First-principles data

## K4Na2S3 (No. 40)
r2SCAN+rVV10 results
magnetic moment: 0.00 μB/atom

## Cs18Cu5O6Te6 (P1)
DFT (r2SCAN) results
volume: 39.3 Å³/atom

## Sr2NiRhO6 (No. 14)
DFT (r2SCAN) results
density: 6.06 g/cm³
energy above competing phases: 53 meV/atom
cohesive energy: 4.91 eV/atom

## KCuMn3Se4 (No. 67)
DFT (PBE) results
density: 4.16 g/cm³
energy above competing phases: -30 meV/atom
cohesive energy: 3.58 eV/atom

## KLaCu2Sb2 (No. 164)
DFT (LDA) results
formation energy: -0.58 eV/atom

## EuRh2P2 (I4/mmm)
DFT (r2SCAN) results
magnetic moment: 0.00 μB/atom

## KAsS2 (Cc)
DFT (r2SCAN) results
formation energy: -0.76 eV/atom

## Ca3Ni13B2 (P6/mmm)
DFT (PBE) results
formation energy: -0.24 eV/atom

## KLiSi2O5 (No. 4)
DFT (PBE) results
formation energy: -2.58 eV/atom

## K2ScTe2F (P63/mmc)
r2SCAN+rVV10 results
formation energy: -1.91 eV/atom

## ZrTiS6 (Pm)
hybrid DFT (HSE06) results
theoretical band gap: 1.48 eV

## VFe4Al8 (No. 139)
r2SCAN, from the Fermi surface results
mean plasma frequency: 3.46 eV

## La3Mg2SbO9 (P1)
DFT (r2SCAN) results
density: 6.36 g/cm³
energy above competing phases: 15 meV/atom
cohesive energy: 5.98 eV/atom

## Sc3Ni2CuAl3 (No. 174)
DFT (r2SCAN) results
bulk modulus: 112 GPa

## NaLu2NbO6 (No. 146)
hybrid DFT (HSE06) results
magnetic moment: 0.00 μB/atom

## Cs2NaAgCl6 (No. 225)
r2SCAN+rVV10 results
magnetisation: 0.00 T